rutile TiO₂ supercell (16 formula units) with 1 In and 1 P substituting for Ti atoms, most stable configuration found, cell and ions fully relaxed, Cm symmetry
functional: r2SCAN+rVV10
remark: not checked against measurements
max. O displacement from ideal site: 0.38 angstrom